Calculated properties

β-Si3N4(0001) functionalized with NH2 at 6.0/nm² and NH at 6.0/nm², band of the Hf-N stretch of NH2 bonded to Hf and N (mixed with the symmetric Hf-N stretch of NH2 bonded to Hf and Si; one mode per cell) at the reacting site after the step N-HfCl3* + N2H4 → N-HfCl2(NHNH2)* + HCl (earlier: HfCl4 binds at N-H and loses Cl as HCl), A_cell = 1.5 nm² by rev-vdW-DF2 (remark: such values missed their lab check in r2SCAN+rVV10; the product may have lower forms; less sure, as it couples to atoms that were held) → harmonic normal-mode frequency 313 cm⁻¹
the reaction 2 Co(iPr-amd)2(g) + 11 Al(CH3)3(g) + 19/2 H2(g) → Co2Al9(s) + 2 AlH2(iPr-amd)(g) + 6 CH3CHCH2(g) + 4 HCN(g) + 27 CH4(g), iPr-amd: N,N'-diisopropylacetamidinate by optB88-vdW//rev-vdW-DF2 (remark: this method missed its lab check, putting depositions too far uphill) → reaction energy from total electronic energies -12.62 eV, ΔG_rxn (200 °C, each gas at 1 bar) -20.54 eV, ΔG_rxn (300 °C, each gas at 1 bar) -22.31 eV, ΔG_rxn (400 °C, each gas at 1 bar) -23.98 eV
OH⁻ attack on a Si(GeH3)(OH)2-GeH3 cluster representing SiGe with Si–Ge bond rupture in aqueous medium, 1 further explicit water, etchant at 1 mol/L, associative path by ωB97M-V/SMD//B3LYP-D4 (remark: this method missed its lab check; with so few waters the separated reactants lie too high, so the etchant seems too reactive) → Gibbs free energy of association of the separated reactants into the reactant complex at 25 °C -29.1 kJ mol⁻¹, G_rel of the 1st TS (Si–O formation with 2-fold H transfer, 25 °C, separated reactants as reference) 22.6 kJ mol⁻¹, ΔG of the first intermediate (adduct) vs. separated reactants at 25 °C -31.1 kJ mol⁻¹, ΔG(isolated reactants → transition state 2) for cleavage of the Si–Ge bond at 25 °C -30.1 kJ mol⁻¹, Gibbs free energy change at 25 °C from the separated reactants to the second intermediate, with the bond broken and a new group bonded to the central atom -74.0 kJ mol⁻¹, G_rel of the 3rd TS (H transfer, T = 25 °C, zero at separated reactants) -52.3 kJ mol⁻¹
Hf/Ta(110), single adatom at a close-packed step by PBEsol → energy change for attachment to the step from the lower terrace, relative to the terrace site -1.232 eV
wurtzite ZnO(10-10) fluorinated to 11.9 F/nm², surface Zn atom (bonded to 3 F and O, and to F of the adsorbate; 1.2 Å below the adsorbate-free surface's top heavy atom) beside reacted NF3 (split into NO (with O from the slab, with no bond to the surface) and 3 × F (on Zn)), adsorption density 0.75 nm⁻² by HSE06 ΔSCF on r²SCAN+rVV10 geometries (remark: its lab check passed, but had no case like this; the surface is metastable, as it has a lower form; other products may be lower) → Zn 2p3/2 CLS relative to the substrate component 0.68 eV
bare Rh(111), band of the in-plane vibration of H bonded to three Rh (the lower in wavenumber of 2 such; one mode per cell) at the reacting site after the step SiH2Cl* → SiH2* + Cl* (earlier: SiH2Cl2 dissociates at its bond to Cl), 1.0 nm² cell by PBEsol (remark: such values missed their lab check in r2SCAN+rVV10; the product may have lower forms) → harmonic normal-mode frequency 607 cm⁻¹
clean GaAs (111)B substrate with the (2×2) surface structure, reaction P2(g) → P2* (adsorption of a growth species), lateral cell area of 1.66 nm² by rev-vdW-DF2//r²SCAN+rVV10 (remark: not checked against measurements; a bond of the slab itself opens) → adsorption energy E(surface + adsorbate) − E(surface) − E(free adsorbate) -0.77 eV
Ni (space group Fm-3m), free-standing 1.2 nm thick (111) film, 6 atomic layers by RPBE on rescaled PBEsol geometries (remark: not checked against measurements) → energy ΔE above the bulk crystalline phase (T = 0 K) 0.191 eV per atom, effective surface energy γ_eff at 0 K (excess energy per nominal area) 1.68 J/m2
Ta2AlC (space group P63/mmc), vacancy-assisted Sn migration, substitutional on the Al site, paired with V_Al by RPBE on r²SCAN geometries (remark: not checked against measurements) → solute–vacancy binding energy (positive = attractive) 0.28 eV
gas-phase oxidative addition Rh(acac)(cod) + CH3CH2I -> Rh(C2H5)(acac)(cod)I (acac = acetylacetonate, cod = 1,5-cyclooctadiene), acac: acetylacetonate, cod: 1,5-cyclooctadiene by transition-state theory with Eckart tunneling on PW6B95-D3(BJ)//ωB97X-D3(BJ) (remark: the same calculation in ωB97M-V missed its lab check on rates; may be far slower at low pressure; backside and radical paths weren't searched) → log10(k∞/cm³ molecule⁻¹ s⁻¹) at 100 °C -33.6, log10(k∞/cm³ molecule⁻¹ s⁻¹) at 200 °C -29.8, log10(k∞/cm³ molecule⁻¹ s⁻¹) at 300 °C -27.3, log10(k∞/cm³ molecule⁻¹ s⁻¹) at 400 °C -25.5
uncovered (100) face of copper, surface Cu atom (bonded to H and 8 Cu, and to Ge of the adsorbate; 0.1 Å above the adsorbate-free surface's top heavy atom; one of 3 alike) beside reacted GeH4 (split into GeH3 (on Cu) and H (on Cu)), adsorption density 0.99 nm⁻² by RPBE ΔSCF on r²SCAN+rVV10 geometries (remark: its lab check passed, but had no case like this; other products may be lower) → EB(Cu 2p3/2) (EF = 0, calibrated to one experimental line) 932.97 eV, Cu 2p3/2 CLS relative to the substrate component 0.16 eV
amorphous indium gallium oxide with an atomic In:Ga ratio of 1:5, Ga atom (neighbours O at 1.81, 1.83, 1.86 and 1.88 Å; nearest metal Ga at 2.82 Å), quenched sample no. 7, free of defects by LAK ΔSCF on r²SCAN geometries (remark: not checked against measurements; a learned potential made the glass) → core-electron binding energy shift ΔCEBE of Ga 2p from the Ga mean in the defect-free film 0.12 eV